Calculated properties

We ran DFT-r2SCAN on O5 Pt1 Y2 in Pbcn and found that its heat of formation is -2.63 eV per atom.
When Ge3 Ti1 in I4/mmm is calculated with DFT-r2SCAN, the heat of formation is -0.12 eV per atom.
When Bi1 Ir1 O3 in P2_1/c (treated as non-magnetic) is calculated with r2SCAN+rVV10, the heat of formation is -1.01 eV per atom.
We ran r2SCAN+U on Cu6 Lu1 O8 in Pm-3 and found that its heat of formation is -1.19 eV per atom.
When LaGaO2 in P21 is calculated with DFT-r2SCAN, the heat of formation is -2.72 eV per atom.
When Br2 F1 Nb1 O1 in Imm2 is calculated with rev-vdW-DF2, the heat of formation is -1.94 eV per atom.
When C1 Ti2 Zr1 in P6_3/mmc is calculated with DFT-r2SCAN, the heat of formation is -0.52 eV per atom.
We ran DFT-r2SCAN on Ba1 F8 W1 in P2_1/c and found that its heat of formation is -3.31 eV per atom.
When Co1 N2 in Pa-3 is calculated with DFT-PBEsol, the heat of formation is 0.11 eV per atom.
When Co2FeRuS5 in P21 is calculated with r2SCAN+rVV10, the heat of formation is -0.50 eV per atom.
We ran DFT-r2SCAN on Al1 Co3 in P4/mmm and found that its heat of formation is -0.22 eV per atom.
We ran r2SCAN+rVV10 on Ba1 Sb2 in P2_1/m and found that its heat of formation is -0.90 eV per atom.
We ran DFT-r2SCAN on La2NiGa3 in P6/mmm and found that its heat of formation is -0.65 eV per atom.
We ran DFT-r2SCAN on Cd2 O5 Sc2 in Imma and found that its heat of formation is -2.66 eV per atom.
When Ag2 O3 in Fdd2 is calculated with DFT-r2SCAN, the heat of formation is -0.04 eV per atom. As measured, it has a formation enthalpy of 33.9 kJ/mol (298 K).
We ran DFT-r2SCAN on Rh1 Ta2 Zn1 in R-3m and found that its heat of formation is -0.21 eV per atom.
We ran r2SCAN+U on O4 Sr1 V2 in I4_1/amd and found that its heat of formation is -2.63 eV per atom.
We ran DFT-r2SCAN on Fe3 Ga5 O12 in R3 and found that its heat of formation is -1.90 eV per atom.
When Al6 Cr1 Ti17 in Amm2 is calculated with DFT-r2SCAN, the heat of formation is -0.27 eV per atom.
When As3 Pd5 in Pnma is calculated with r2SCAN+rVV10, the heat of formation is -0.32 eV per atom.
We ran r2SCAN+rVV10 on Sb1 Se4 Y1 in Pnma and found that its heat of formation is -1.03 eV per atom.
We ran DFT-r2SCAN on Ge1 Os1 Re4 Tc4 in Amm2 and found that its heat of formation is -0.02 eV per atom.
We ran DFT-r2SCAN on Ba1 O1 in P6_222 and found that its heat of formation is -2.65 eV per atom. In experiments on Ba1 O1 (NaCl type, Fm-3m), the formation enthalpy is -553.5 kJ/mol (298 K).
We ran DFT-r2SCAN on C3 Nb3 Sc1 in P4_2/mnm and found that its heat of formation is -0.74 eV per atom.